First-principles data

## FeGa [R-3m, rhombohedral], Li substituting for Fe (site 1 of 3), sublattice concentration 1/13
GGA-PBEsol results
near-Fermi-level density of states (DOS, window half-width ≈ 0.4 eV): 0.721 states/eV per atom
spin polarization around the Fermi energy: -39.09 %
total spin moment ms of the cell: 21.8 Bohr magnetons
maximum local spin moment: 2.099 Bohr magnetons

## TaCo2 [Fd-3m, cubic], Mn substituting for Ta, Mn doping level: 12.5%
HSE results
near-Fermi-level density of states (DOS, window half-width ≈ 0.4 eV): 0.500 states/eV per atom
spin polarization around the Fermi energy: 7.97 %
total spin moment ms of the cell: 38.32 Bohr magnetons
maximum local spin moment: 4.116 Bohr magnetons

## EuAu2Ge2 [I4/mmm, tetragonal], neutral missing Eu atom, supercell size: 25 atoms
GGA-PBEsol results
near-Fermi-level density of states (DOS, window half-width ≈ 0.4 eV): 1.395 states/eV per atom
spin polarization around the Fermi energy: 72.98 %
total spin moment ms of the cell: 27.24 Bohr magnetons
maximum local spin moment: 6.756 Bohr magnetons

## PdGeSe4 [P-1, triclinic], As substituting for Ge, sublattice concentration 1/6
r²SCAN+D3(BJ) results
near-Fermi-level density of states (DOS, window half-width ≈ 0.4 eV): 0.338 states/eV per atom

## zirconium monogermanide (ZrGe) [Cmcm, orthorhombic], neutral missing Zr atom, supercell size: 24 atoms
HISS results
near-Fermi-level density of states (DOS, window half-width ≈ 0.4 eV): 0.311 states/eV per atom

## YCu2Al3 [P6/mmm, hexagonal], Hg substituting for Al, sublattice concentration 1/18
GAM results
near-Fermi-level density of states (DOS, window half-width ≈ 0.4 eV): 0.263 states/eV per atom

## Zr3TiSeTe7 [P3m1, trigonal]
HISS results
near-Fermi-level density of states (DOS, window half-width ≈ 0.4 eV): 0.184 states/eV per atom

## Co5Cu2 [P3m1, trigonal]
GGA-PBEsol results
near-Fermi-level density of states (DOS, window half-width ≈ 0.4 eV): 0.869 states/eV per atom
spin polarization around the Fermi energy: -49.41 %
maximum local spin moment: 1.645 Bohr magnetons

## Ti9InAl2 [P4/mmm, tetragonal], neutral missing Al atom, supercell size: 24 atoms
MS-B86bl results
near-Fermi-level density of states (DOS, window half-width ≈ 0.4 eV): 1.290 states/eV per atom

## TaTiCo4Al10 [C2/m, monoclinic]
HSE results
near-Fermi-level density of states (DOS, window half-width ≈ 0.4 eV): 0.357 states/eV per atom

## HfWN2 [P-6, hexagonal], Mo substituting for W (3-fold site), Mo doping level: 16.7%
OFR2 results
near-Fermi-level density of states (DOS, window half-width ≈ 0.4 eV): 0.162 states/eV per atom

## YSi [P21/m]
optPBE-vdW results
near-Fermi-level density of states (DOS, window half-width ≈ 0.4 eV): 0.546 states/eV per atom

## Ta2NbSi2 [P4/mbm, tetragonal]
r²SCAN results
near-Fermi-level density of states (DOS, window half-width ≈ 0.4 eV): 0.512 states/eV per atom
Hill shear modulus: 122.5 GPa
Young's modulus (Voigt–Reuss–Hill average): 309.4 GPa
elastic stiffness coefficient c11: 373.3 GPa
elastic stiffness coefficient c12: 150.6 GPa
elastic stiffness coefficient c13: 147.7 GPa

## PtAuAgZn [P4mm], Fe substituting for Pt, 1 in 8
r²SCAN+rVV10 results
near-Fermi-level density of states (DOS, window half-width ≈ 0.4 eV): 0.293 states/eV per atom
spin polarization around the Fermi energy: -9.80 %
total spin moment ms of the cell: 3.242 Bohr magnetons
maximum local spin moment: 3.203 Bohr magnetons

## HfTa2MoC3 [R3m, rhombohedral]
r²SCAN results
near-Fermi-level density of states (DOS, window half-width ≈ 0.4 eV): 0.253 states/eV per atom

## NiCu6Zn [P4/mmm, tetragonal]
GGA-PBEsol results
near-Fermi-level density of states (DOS, window half-width ≈ 0.4 eV): 0.362 states/eV per atom

## Ta3TiNb10Pd2 [Pmmm, orthorhombic]
GGA-PBEsol results
near-Fermi-level density of states (DOS, window half-width ≈ 0.4 eV): 1.111 states/eV per atom
mixing energy relative to Ta2Nb5Pd and Ti2Nb5Pd in the I4/mmm structure: 0.556 meV per atom

## Ti6V2CN3 [Cm, monoclinic]
DFT-LDA results
near-Fermi-level density of states (DOS, window half-width ≈ 0.4 eV): 0.650 states/eV per atom

## TaSi2 [P3212], Mg substituting for Ta, 1 in 9
OFR2 results
near-Fermi-level density of states (DOS, window half-width ≈ 0.4 eV): 0.277 states/eV per atom

## Ca9In3O2 [P-3m1, trigonal]
r²SCAN results
near-Fermi-level density of states (DOS, window half-width ≈ 0.4 eV): 0.658 states/eV per atom

## TaIr2 [Pnma, orthorhombic], Ti substituting for Ta, sublattice concentration 1/8
OFR2 results
near-Fermi-level density of states (DOS, window half-width ≈ 0.4 eV): 0.565 states/eV per atom

## Sc2FeAu [P4/mmm], neutral Fe vacancy, 32-atom cell
BEEF-vdW results
near-Fermi-level density of states (DOS, window half-width ≈ 0.4 eV): 0.636 states/eV per atom

## LaRh2GaGe [I4mm, tetragonal], Sn substituting for Ga, sublattice concentration 1/5
HSEsol results
near-Fermi-level density of states (DOS, window half-width ≈ 0.4 eV): 0.358 states/eV per atom

## YRh2PdGa4 [R-3m, rhombohedral]
GGA-PBEsol results
near-Fermi-level density of states (DOS, window half-width ≈ 0.4 eV): 0.429 states/eV per atom